According to LDA+U, hexagonal AuCrO2 (P63/mmc, hexagonal) (remark: not the ground state) has an atomic volume of 11.7 Å³ per atom.
At the DFT-PBEsol level, ScKSe2 (R3m) (remark: without LO-TO splitting) shows a highest optical phonon frequency at Γ of 278 cm-1.
At the optB88-vdW level, monoclinic Nb3RuCN3 (Pm, monoclinic) (lattice parameters set to Mo3RuCN3 values) shows a calculated bandgap of 0.00 eV.
At the DFT-HSE06 level, CdSn4O5 (I-4m2) (on the lattice of CdZn4O5) shows a DOS within ~0.2 eV of EF of 0.174 states/eV per atom.